Calculated properties

Mo-for-Rh substitution at the Σ5 (310)[001] symmetric tilt grain boundary in RhAl of CsCl type (substitutional at the most compressed Rh site, one solute per 0.84 nm²) was studied in DFT-r2SCAN (remark: not checked against measurements), where its segregation energy relative to a substitutional site in bulk RhAl (negative = favorable segregation) equals 0.35 eV.